According to rev-vdW-DF2, the reaction SiH2I* → SiH2* + I* on Mo(321) (remark: this method missed its lab check; the saddle is mainly another motion than the bond's breaking) has an activation barrier from the adsorbed reactant of 0.14 eV.
According to RPBE//rev-vdW-DF2, the TaN(10-11) surface reaction Ta(CH<sub>3</sub>O)<sub>3</sub>(NH<sub>3</sub>)* → Ta(CH<sub>3</sub>O)<sub>3</sub>(NH<sub>2</sub>)* + H* (ε phase, N-terminated slab) has an activation barrier from the adsorbed reactant of 0.05 eV.
At the RPBE//rev-vdW-DF2 level, the reaction AlCpI* → AlI* + (Cp)* on Al/Ni-terminated NiAl(110) (remark: the saddle has no imaginary mode on a rigid slab) shows an activation barrier from the adsorbed reactant of 0.97 eV.
According to RPBE//rev-vdW-DF2, SiCl<sub>2</sub>F<sub>2</sub>_ads → SiCl<sub>2</sub>F_ads + F_ads on silicon-terminated NiSi<sub>2</sub>(111) (remark: DFT didn't follow the whole path; the reactant is unbound in this method, so this means little) has an activation barrier from the adsorbed reactant of 1.20 eV.
At the optB88-vdW//rev-vdW-DF2 level, the elementary step *SiH<sub>3</sub>OC(CH<sub>3</sub>)(CHC(CH<sub>3</sub>)(O)) → *acac + *SiH<sub>3</sub> over IrSi(011) (Si-terminated, cell with b < a < c) (acac: acetylacetonate) (remark: the same calculation in rev-vdW-DF2 missed its lab check; a lower, chelated state may have been missed; the path may rise further; it probably has a faster way to split; only an estimate, as no saddle converged; further bonds break past the saddle) shows an activation barrier from the adsorbed reactant of 1.05 eV.
At the optB88-vdW//rev-vdW-DF2 level, the NH(a) → H(a) + N(a) dissociation step on the Ru(10-11) facet (remark: the same calculation in rev-vdW-DF2 missed its lab check) shows an activation barrier from the adsorbed reactant of 1.25 eV.
At the rev-vdW-DF2 level, I elimination from adsorbed cyclo[CH(SiI)CHCHCHCH] to adsorbed cyclo[CH(Si)CHCHCHCH] plus adsorbed I on the Si-terminated Mo<sub>3</sub>Si(110) surface (remark: this method missed its lab check) shows an activation barrier from the adsorbed reactant of 0.33 eV.
According to rev-vdW-DF2, CH<sub>3</sub>O_ads → CH<sub>3</sub>_ads + O_ads on silicon-terminated TaSi<sub>2</sub>(10-12) (remark: this method missed its lab check; a structure isn't fully relaxed; the surface itself rearranges) has an activation barrier from the adsorbed reactant of 1.29 eV.